First-principles data

* Cs4IrO4 (C2/m), (010) surface, 10.0 Å film: DFT-PBEsol electron work function 2.76 eV